Within PBEsol, a Ti atom occupying a Sb lattice site in famatinite (Cu₃SbS₄) (1/4 substitution) is found to have a density of states within about 0.4 eV of the Fermi level of 0.398 states/eV per atom.

Within HISS, Te substituting for Se in TaMoS3Se (R3m) (1 in 4) is found to have a density of states within about 0.4 eV of the Fermi level of 0.306 states/eV per atom.